First-principles data

amorphous SiO2 with 4.1 OH/nm², reaction Mo(cht)(CO)3 → Mo(cht)(CO)2* + CO (Mo(cht)(CO)3 = tricarbonyl(cycloheptatriene)molybdenum) at a full inhibitor layer of bis(dimethylamino)dimethylsilane (bound by SiMe2(NMe2)2 + H* → SiC4H12N* + C2H7N; 2.1 per nm²), 1.45 nm² supercell, gas pressure 10 Pa
functional: transition-state theory on ωB97M-V//r²SCAN+rVV10
remark: not checked against measurements; an unconfirmed saddle; one patch of a glass that a learned potential made; other bonds change too; the slab has a lower form; with estimated vibrations
log10[k(250 °C)/s⁻¹] for the adsorbed precursor state reacting: -7.8

amorphous HfO2 with 6.7 OH/nm², reaction HfCl4 → HfCl3* + Cl* at a full inhibitor layer of butylphosphonic acid (bound by BuPO3H2 + OH* → PC4H10O3* + H2O; 3.3 per nm²), less one molecule per cell,, 1.19 nm² supercell, gas pressure 10 Pa
functional: transition-state theory on HSE06-D3(BJ)//r²SCAN+rVV10
remark: not checked against measurements; an unconfirmed saddle; one patch of a glass that a learned potential made; with estimated vibrations
log10[k(250 °C)/s⁻¹] for the adsorbed precursor state reacting: 10.9

amorphous Al2O3 with 7.2 OH per nm², reaction Mo(MeCp)(CO)2(NO) → Mo(MeCp)(CO)(NO)* + CO (Mo(MeCp)(CO)2(NO) = dicarbonyl(methylcyclopentadienyl)(nitrosyl)molybdenum) at a full inhibitor layer of aniline (bound by aniline + OH* → C6H6N* + H2O; 4.5 per nm²), 1.11 nm² cell, gas at 10 Pa
functional: transition-state theory on optB88-vdW//r²SCAN+rVV10
remark: not checked against measurements; a structure isn't fully relaxed; a surface atom is drawn up, over an unknown barrier; from a constrained structure, not a true saddle; one patch of a glass that a learned potential made; the slab has a lower form; with estimated vibrations
log10[k(250 °C)/s⁻¹] for the adsorbed precursor state reacting: -49.5

amorphous Si3N4, surface groups: 4.3 NH2/nm² + 4.3 NH/nm², reaction [C5H9O2]* + HfCl4 → Cl* + [C5H9O2]HfCl3 at a full inhibitor layer of pivalic acid (bound by tBuCOOH + NH2* → C5H9O2* + NH3; 3.4 per nm²), less one molecule per cell,, 1.16 nm² supercell, gas pressure 10 Pa
functional: transition-state theory on ωB97M-V//r²SCAN+rVV10
remark: not checked against measurements; an unconfirmed saddle; its edge-sharing tetrahedra may be unusually reactive; one patch of a glass that a learned potential made; the slab has a lower form; with estimated vibrations
log10[k(250 °C)/s⁻¹] for the adsorbed precursor state reacting: -6.0